DFT results

Q: What does r²SCAN give for a neutral Ta-site vacancy in YTaN2 (Pnma) (μ_Ta at the Ta-rich limit)?
A: The formation energy is 3.11 eV.

Q: What does r²SCAN give for a neutral Ag-site vacancy in Ag3BiSe4 (C2/m) (under Ag-rich growth conditions, 2a site at x = 0, y = 0, z = 0)?
A: The formation energy is 0.59 eV.

Task: estimate the r²SCAN result for a neutral Ti-site vacancy in Y5TiN6 (C2/m) (μ_Ti at the Ti-rich limit).
Answer: formation energy 4.42 eV

Task: estimate the r²SCAN result for a neutral O vacancy in cubic SrRuO3 (Pm-3m) (O-rich) (remark: Another defect let the crystal relax to a form that is 22 meV per atom lower, so the crystal is unstable at 0 K, and these numbers are for the undistorted form).
Answer: formation energy 3.17 eV

Task: estimate the r²SCAN result for a neutral In-site vacancy in YCo2In (Pmma) (μ_In at the In-rich limit).
Answer: formation energy 1.74 eV

Q: What does r²SCAN+rVV10 give for a neutral Hf-site vacancy in HfTe5 (Cmcm) (μ_Hf at the Hf-rich limit)?
A: The formation energy is 4.63 eV.

Q: What does r²SCAN+rVV10 give for a neutral Ti-site vacancy in Ba3TiS5 (I4/mcm) (μ_Ti at the Ti-rich limit)?
A: The formation energy is 6.87 eV.

Q: What does r²SCAN give for a neutral Er-site vacancy in ErMn12 (I-4m2) (μ_Er at the Er-rich limit)?
A: The formation energy is 4.06 eV.

Task: estimate the r²SCAN result for a neutral Au-site vacancy in Y2RuAu (P4/mmm) (μ_Au at the Au-rich limit).
Answer: formation energy 1.69 eV

Q: What does r²SCAN give for a neutral Pt-site vacancy in α-NbPt3 (2b position, fractional coordinates (0.25, 0.75, 0.16), platinum-rich conditions)?
A: The formation energy is 1.41 eV.

Task: estimate the r²SCAN result for a neutral B vacancy in Nb4BC2 (Cmcm) (B-rich).
Answer: formation energy 2.12 eV

Q: What does r²SCAN give for a neutral C-site vacancy in Ta5VC6 (C2/m) (8j, frac. coords. 0.25 0.33 0.75, μ_C at the C-rich limit)?
A: The formation energy is 0.39 eV.